{"compound": "BaGeSi3O9", "space_group": "P-6c2", "method": "r²SCAN", "ρ [g/cm3]": 4.03, "signed distance to the hull of all other phases (positive above) [meV per atom]": -17, "atomisation energy per atom [eV atom⁻¹]": 6.12}
{"compound": "MoReN", "space_group": "P63mc", "method": "r²SCAN", "ρ [g/cm3]": 14.08, "signed distance to the hull of all other phases (positive above) [meV per atom]": 91, "atomisation energy per atom [eV atom⁻¹]": 6.27, "Fermi-level density of states [per eV per atom]": 0.27}
{"compound": "monoclinic Cu2NiO4", "space_group": "C2/c, no. 15", "method": "r²SCAN+U", "ρ [g/cm3]": 6.11, "signed distance to the hull of all other phases (positive above) [meV per atom]": 75}
{"compound": "rhombohedral BiSiS3", "space_group": "R-3, no. 148", "method": "rev-vdW-DF2", "ρ [g/cm3]": 4.56}
{"compound": "GaSnBi", "space_group": "I4mm", "method": "r²SCAN+rVV10", "ρ [g/cm3]": 8.68, "signed distance to the hull of all other phases (positive above) [meV per atom]": 185, "atomisation energy per atom [eV atom⁻¹]": 2.83, "Fermi-level density of states [per eV per atom]": 0.43}
{"compound": "pyrite-type platinum diphosphide", "observed": "density = 9.01 g/cm³ (298 K)", "method": "r²SCAN", "ρ [g/cm3]": 9.10, "signed distance to the hull of all other phases (positive above) [meV per atom]": -352, "atomisation energy per atom [eV atom⁻¹]": 4.94}
{"compound": "B1 yttrium arsenide", "observed": "density = 5.59 g/cm³ (298 K), cohesive energy = 1043 kJ/mol (heats of formation)", "method": "r²SCAN", "ρ [g/cm3]": 5.51, "atomisation energy per atom [eV atom⁻¹]": 5.31, "Fermi-level density of states [per eV per atom]": 0.076}
{"compound": "monoclinic Ba10Tb20O39(O2)", "space_group": "Pm, no. 6", "method": "r²SCAN", "ρ [g/cm3]": 7.66, "signed distance to the hull of all other phases (positive above) [meV per atom]": 29}
{"compound": "monoclinic GdIn31O48", "space_group": "P2, no. 3", "method": "r²SCAN", "ρ [g/cm3]": 7.06, "signed distance to the hull of all other phases (positive above) [meV per atom]": 6, "atomisation energy per atom [eV atom⁻¹]": 4.59}
{"compound": "tetragonal Cs2(N3)I", "space_group": "P4/mbm, no. 127", "method": "r²SCAN+rVV10", "ρ [g/cm3]": 4.12, "signed distance to the hull of all other phases (positive above) [meV per atom]": -10, "atomisation energy per atom [eV atom⁻¹]": 3.68}
{"compound": "Ba10Ge2O11", "space_group": "R-3m", "method": "r²SCAN+rVV10", "ρ [g/cm3]": 5.88, "signed distance to the hull of all other phases (positive above) [meV per atom]": 55, "atomisation energy per atom [eV atom⁻¹]": 5.28}
{"compound": "monoclinic Ni12In6TaTe12", "space_group": "P21/m, no. 11", "method": "r²SCAN+rVV10", "ρ [g/cm3]": 8.15, "signed distance to the hull of all other phases (positive above) [meV per atom]": 61, "atomisation energy per atom [eV atom⁻¹]": 3.89, "Fermi-level density of states [per eV per atom]": 0.71}